Simulation summary

tetragonal BaMgAsF (P4/nmm, No. 129), point defect C_{As} by r2SCAN with HSE06 band edges → zero-phonon line (ZPL) for hole capture at q = -1 1.19 eV, relaxation energy for hole capture in charge state -1 0.41 eV, mean phonon energy Eph for capture of a hole by the -1 charge state 37 meV, Huang–Rhys factor S (lower bound, hole capture, q = -1) 11.0, classical energy barrier for hole capture by multiphonon emission at charge -1 0.37 eV, PL peak position for radiative hole capture by the -1 charge state 0.78 eV
24R-SiC, point defect Al_{Si}, 3a site, fractional coordinates 0, 0, 0.71, growth limit where the defect forms most readily by r2SCAN with HSE06 band edges (remark: further charges may be stable) → formation energy (EF = Eg/2) 0.90 eV
(110)-oriented tetragonal ordered CaTe0.2Se0.8 surface (I4/m, No. 87), outermost layer CaTe, subsurface CaSe, from the bulk band edges by hybrid DFT (HSE06) → VBM depth below vacuum 5.6 eV
tetragonal Ag2InBS4 (I-4, No. 82), point defect V_{S} by r2SCAN with HSE06 band edges → trap level Et − Ev (+2/0) 0.44 eV, trap depth Ec − Et (+2/0) 1.71 eV
akimotoite (MgSiO3) (R-3, No. 148), point defect Yb_{Mg} by r2SCAN with HSE06 band edges → emission FWHM at room temperature for hole capture in charge state 0 0.73 eV
ZB InAs, point defect Ca_{In} by r2SCAN+rVV10 with HSE06 band edges → number of unpaired electrons per defect of charge 0 1, number of unpaired electrons per defect of charge -1 0.00
Ba3NF3 (P21/m), interstitial H, in equilibrium with the phases into which the crystal would decompose by r2SCAN with HSE06 band edges → E_f(q = +1, EF = E_VBM) -1.22 eV, E_f(q = -1, EF = E_VBM) 2.15 eV
monoclinic TiGeO4 (P21/c, No. 14), point defect Sb_{Ge} by r2SCAN with HSE06 band edges (remark: further charges may be stable) → emission FWHM at room temperature for hole capture in charge state 0 0.58 eV
(101)-oriented tetragonal Sr2Pt4Ga3Al surface (P-4m2, No. 115), outermost layer a half-occupied layer of Sr, subsurface PtAl by DFT (r2SCAN) → work function φ 2.9 eV
B-Ta2O5 (C2/c), B on Ta's site by DD-RSH-CAM → trap level Et − Ev (+4/+3) 1.08 eV, trap depth Ec − Et (+4/+3) 4.62 eV
ZnxCd1−xS (x = 0.745) (F-43m, No. 216), random solid solution by hybrid DFT (HSE06) → calculated fundamental gap including spin–orbit effects 2.90 eV, calculated bowing parameter b of the energy gap 0.68 eV
Gd11Y5O24 (C2), (001) surface, ending in GdO2 over O, 2 Y, O, GdO2, GdO3 and 2 Gd, from the bulk band edges by hybrid DFT (HSE06) → electron affinity (EA) 0.6 eV
sinoite (Si2N2O), (F_{O} + V_{Si}) complex by PBE0 (remark: v_Si(-3) may not be converged; v_Si can rearrange into a lower defect) → pairing energy (positive means attraction) for (F_{O}–V_{Si})^{-2} from F_{O}^{+1} + V_{Si}^{-3} 4.76 eV
α-Al2O3 (R-3c), Si on Al's site next to a vacancy of Al by DFT (r2SCAN) (remark: Si_Al–v_Al can rearrange into a lower defect; v_Al can rearrange into a lower defect) → pairing energy (positive means attraction) for (Si_{Al}–V_{Al})^{+1} from Si_{Al}^{+1} + V_{Al}^{0} 0.63 eV, pairing energy (positive means attraction) for (Si_{Al}–V_{Al})^{0} from Si_{Al}^{+1} + V_{Al}^{-1} 1.05 eV, pairing energy (positive means attraction) for (Si_{Al}–V_{Al})^{-1} from Si_{Al}^{+1} + V_{Al}^{-2} 1.35 eV, pairing energy (positive means attraction) for (Si_{Al}–V_{Al})^{-2} from Si_{Al}^{+1} + V_{Al}^{-3} 1.64 eV
(111)-oriented pyrite-type PtAs2 surface, outermost layer 3 As, subsurface As, from the bulk band edges by DFT (r2SCAN) → electron affinity (EA) 4.8 eV
Sr2V0.5Fe0.5O4 (I4/mmm, No. 139), random solid solution by r2SCAN+U → mean abs. μ_spin in Fe spheres 3.85 μ_B